According to r2SCAN+rVV10 on r2SCAN geometries, decohesion at a (001) layer of tungsten atoms substituting for molybdenum in MoSi2 (space group I4/mmm) (C11b-type structure, W coverage 2.44 nm⁻² (1 per 4 in-plane primitive cells), neutral supercell, cut across a 1.33 Å interplanar gap, both faces Si-terminated) (remark: not checked against measurements) has a change in relaxed cleavage energy per tungsten atom (energy of segregation from the crystal to the cleaved surface, negative means embrittlement) of 0.16 eV, a relative change in relaxed work of separation with respect to the pure crystal of 1.1 % and a relaxed work of separation W_sep (both surfaces combined) of 5.54 J/m2.